Computed values

We ran r2SCAN + SOC on n-type carriers in Cd(CH₄N₂S)₂(SCN)₂·2H₂O (P1̄, #2) and found that its thermopower S with 1e+18 carriers/cm³ at 900 K is -737 μV/K, its thermopower S with 1e+19 carriers/cm³ at 900 K is -539 μV/K, its thermopower S with 1e+20 carriers/cm³ at 900 K is -340 μV/K and its thermopower S with 1e+21 carriers/cm³ at 900 K is -134 μV/K.

We ran HSE06 + SOC on holes in BaTiO3 (Amm2) and found that its thermopower S with 1e+18 carriers/cm³ at 900 K is 825 μV/K, its thermopower S with 1e+19 carriers/cm³ at 900 K is 627 μV/K, its thermopower S with 1e+20 carriers/cm³ at 900 K is 429 μV/K and its thermopower S with 1e+21 carriers/cm³ at 900 K is 234 μV/K.

We ran r2SCAN + SOC on hole transport in Ba₄Te₃Se (Cmmm, #65) and found that its thermopower S with 1e+18 carriers/cm³ at 900 K is 665 μV/K, its thermopower S with 1e+19 carriers/cm³ at 900 K is 467 μV/K, its thermopower S with 1e+20 carriers/cm³ at 900 K is 276 μV/K and its thermopower S with 1e+21 carriers/cm³ at 900 K is 119 μV/K.

We ran HSE06 + SOC on hole transport in Ba₃BN₃ (P4/mmm, #123) and found that its thermopower S with 1e+18 carriers/cm³ at 900 K is 748 μV/K, its thermopower S with 1e+19 carriers/cm³ at 900 K is 554 μV/K, its thermopower S with 1e+20 carriers/cm³ at 900 K is 361 μV/K and its thermopower S with 1e+21 carriers/cm³ at 900 K is 193 μV/K.

We ran r2SCAN + SOC on hole transport in La₂NCl₃ (Ibam, #72) and found that its thermopower S with 1e+18 carriers/cm³ at 900 K is 810 μV/K, its thermopower S with 1e+19 carriers/cm³ at 900 K is 611 μV/K, its thermopower S with 1e+20 carriers/cm³ at 900 K is 414 μV/K and its thermopower S with 1e+21 carriers/cm³ at 900 K is 223 μV/K.

When n-type carriers in CBTSe (Ama2, #40) is calculated with HSE06 + SOC, the thermopower S with 1e+18 carriers/cm³ at 900 K is -592 μV/K, the thermopower S with 1e+19 carriers/cm³ at 900 K is -397 μV/K, the thermopower S with 1e+20 carriers/cm³ at 900 K is -223 μV/K and the thermopower S with 1e+21 carriers/cm³ at 900 K is -71 μV/K.

When n-type carriers in PbAlO(BO₃) (Pnma, #62) is calculated with HSE06 + SOC, the thermopower S with 1e+18 carriers/cm³ at 900 K is -742 μV/K, the thermopower S with 1e+19 carriers/cm³ at 900 K is -544 μV/K, the thermopower S with 1e+20 carriers/cm³ at 900 K is -346 μV/K and the thermopower S with 1e+21 carriers/cm³ at 900 K is -153 μV/K.

When electrons in ThOs4As12 (Im-3) is calculated with r2SCAN + SOC (remark: The undoped crystal's own electrons and holes change the coefficient by 10 μV/K or more up to 10¹⁹ per cm³ at 600 K and up to 10²⁰ at 900 K, and the second set's often at heavier doping and lower temperature too. Those values, of which some even have their sign reversed, hang on the gap, and on giving electrons and holes the same relaxation time. r2SCAN usually makes a gap too narrow. HSE06 gives these bands a gap of 0.65 eV), the thermopower S with 1e+18 carriers/cm³ at 900 K is 185 μV/K, the thermopower S with 1e+19 carriers/cm³ at 900 K is 1 μV/K, the thermopower S with 1e+20 carriers/cm³ at 900 K is -373 μV/K and the thermopower S with 1e+21 carriers/cm³ at 900 K is -206 μV/K.